Simulation summary

non-crystalline tungsten-boron (76 at.% W and 24 at.% B); r²SCAN (remark: a learned potential made the glass); harmonic lattice specific heat CV at 500 K 0.165 J/g·K; harmonic lattice specific heat CV at 600 K 0.168 J/g·K
germanium-arsenic-sulfur glass (31 at.% Ge, 37 at.% As and 32 at.% S); r2SCAN+rVV10 (remark: a learned potential made the glass); mean Born effective charge of arsenic -0.12 e; mean Born effective charge of germanium 2.12 e; mean Born effective charge of sulfur -1.92 e
amorphous In76Zn24 oxide; r2SCAN+rVV10 (remark: a learned potential made the glass); harmonic lattice specific heat CV at 100 K 0.176 J/g·K; harmonic lattice specific heat CV at 150 K 0.253 J/g·K; harmonic lattice specific heat CV at 200 K 0.311 J/g·K; harmonic lattice specific heat CV at 250 K 0.352 J/g·K; harmonic lattice specific heat CV at 300 K 0.381 J/g·K; harmonic lattice specific heat CV at 400 K 0.416 J/g·K
Si-Zn-O glass (cation ratio Si:Zn = 69:31); r2SCAN+rVV10 (remark: a learned potential made the glass; this method failed its lab check; its conductivities tend to be low); thermal conductivity at 300 K from Allen-Feldman theory 0.719 W m⁻¹ K⁻¹; thermal diffusivity (300 K) 0.381 mm²/s
Si-Al-B-Mg-O glass (cation ratio Si:Al:B:Mg = 35:28:20:17); r2SCAN+rVV10 (remark: a learned potential made the glass); mean Born effective charge of aluminum 2.70 e; mean Born effective charge of boron 2.16 e; mean Born effective charge of magnesium 2.04 e; mean Born effective charge of oxygen -1.65 e; mean Born effective charge of silicon 3.12 e
ITO glass (In:Sn = 55:45); r²SCAN (remark: a learned potential made the glass); static relative permittivity εr 15.134
(Zr0.74Hf0.2Si0.06)O2 glass; r2SCAN+rVV10 (remark: a learned potential made the glass); high-frequency dielectric constant ε∞ 4.51; total static dielectric constant 21.4
amorphous Al59Sc20Si16Sr5 oxide; a learned potential; mass density ρm 3.065 g cm⁻³; total atomic number density 80.376 atoms/nm³; mean cation co-ordination number 4.746